Simulation summary

r²SCAN+rVV10 gives a free-standing (111) film of 8 cation layers cut from polar orthorhombic (Pca21) Hf0.5Zr0.5O2 (polar axis c, Hf and Zr in alternate planes, with 4 × (O replaced by 2 F) on each face per 45 Å² cell) (remark: not checked against measurements) a vacuum level at the polarization's positive face minus that at its negative face of -1.93 eV and a change in ionisation energy from the bare film (from the bulk band edge, mean of both faces) of 1.53 eV.

r²SCAN on r²SCAN+rVV10 geometries predicts that a free-standing (111) slab of polar orthorhombic (Pca21) HfO2 with 4 cation layers (polar axis along c, 4 H2O adsorbed on each surface and 1 H⁺ transferred from the positive to the negative surface per 45 Å² cell) (remark: not checked against measurements; some molecules are loosely bound and turn easily; sensitive to the arrangement of H) has a vacuum level at the polarization's positive face minus that at its negative face of 0.85 eV.